| Formula | Symmetry | Method | Volume per atom [A^3/atom] |
|---|---|---|---|
| monoclinic CuFeSe4 | P21/c, monoclinic | r2SCAN meta-GGA | 19 |
| monoclinic Mo8W3 | C2/m, monoclinic | r2SCAN meta-GGA | 16 |
| monoclinic HfNa2PbTe4 | P2/m, monoclinic | r2SCAN+rVV10 | 31 |
| hexagonal AgGa3Y2 | P63/mmc, hexagonal | r2SCAN meta-GGA | 21 |
| rhombohedral O6PuRb6 | R-3, rhombohedral | r2SCAN meta-GGA | 22 |
| tetragonal La2Pd2Sb | P4/mbm, tetragonal | r2SCAN meta-GGA | 25 |
| Ca2Cu2Sn | Immm | r2SCAN meta-GGA | 22 |
| orthorhombic K3LaO3 | Imma, orthorhombic | r2SCAN meta-GGA | 22 |
| monoclinic RbS3Tl | P21, monoclinic | r2SCAN+rVV10 | 30 |
| orthorhombic AuMg8Sn2 | Immm, orthorhombic | r2SCAN meta-GGA | 22 |
| rhombohedral La3Na3Te8U | R-3m, rhombohedral | r2SCAN+rVV10 | 36 |
| orthorhombic ordered Sr0.5Ca0.5Ag5 | Pmmm, orthorhombic | r2SCAN meta-GGA | 21 |
| monoclinic K3Nd2Se6Tm | C2/m, monoclinic | r2SCAN+rVV10 | 30 |
| orthorhombic CoCrCs2S4 | Fddd, orthorhombic | r2SCAN+rVV10 | 28 |
| trigonal AgBa6PtRh | P-31c, trigonal | r2SCAN meta-GGA | 46 |
| tetragonal IrLaMgSi2 | I-4m2, tetragonal | r2SCAN meta-GGA | 19 |
| Ni9CuGe2 | P4/mmm | r2SCAN meta-GGA | 11 |
| Ca4SiP4 | P-43n | r2SCAN meta-GGA | 23 |
| tetragonal MgPd5Sb | P4/mmm, tetragonal | r2SCAN meta-GGA | 17 |
| tetragonal La2PtZn7 | P-4m2, tetragonal | r2SCAN meta-GGA | 19 |
| FeCo4Ga3 | P4/mmm | r2SCAN meta-GGA | 12 |
| monoclinic Ba2O6PuTa | C2/m, monoclinic | r2SCAN meta-GGA | 16 |
| RbCu2ZrCl8 | P-1 | r2SCAN+rVV10 | 26 |
| V2CrRh5 | Pbam | r2SCAN meta-GGA | 13 |